Computed values

## triclinic Be6P3N in P-1
HSE06 results
theoretical direct gap Eg^dir: 1.81 eV

## CaCuO2 in Cmmm
HSE06 results
theoretical direct gap Eg^dir: 3.38 eV
ρ_calc: 4.76 g cm⁻³
decomposition energy ΔEd (compound minus competing phases): 56 meV atom⁻¹